rev-vdW-DF2 gives the reaction Rh(EtCp)(chd)* → Rh(cyclo[CH2CHCHCHCHCH])(EtCp)* + H* on Rh(111) precovered with 10.2 H per nm² (1.57 nm² cell, chd: 1,3-cyclohexadiene) (remark: this method missed its lab check on clean surfaces' barriers) an activation energy from the adsorbed reactant of 0.70 eV and a transition-state destabilization relative to the clean surface, both energies referenced to the gas (positive = less stable) of 0.16 eV.
RPBE//rev-vdW-DF2 predicts that *CH₃OH → *CH₃O + *H on Mo(110) predosed with oxygen to 10.7 atoms nm⁻² (1.12 nm² of surface per periodic cell) (remark: the layer has a lower arrangement that the search missed) has an activation energy from the adsorbed reactant of 0.79 eV and a transition-state destabilization relative to the clean surface, both energies referenced to the gas (positive = less stable) of 0.41 eV.